DFT results

crystal & space group & theory & density [g/cm³] & energy above competing phases [meV/atom] & cohesive energy [eV/atom] & lab value \\
\hline
cubic BaSnO3 & Pm-3m & r²SCAN+rVV10 & 7.23 & -41 & 5.41 & density = 7.24 g/cm³ (cubic, 298 K) \\